Calculated properties

formula	theory	remark	standard deviation of the (+2/0) charge transition level over sites [eV]	σ of ε(+2/0) over sites, after any downhill hop at each charge [eV]
V_O + 2H defect complex in low-density amorphous InGaZnO<sub>4</sub> (5.53 g cm⁻³)	DD-PBE0	a learned potential made the glass; not checked against measurements	0.16	0.16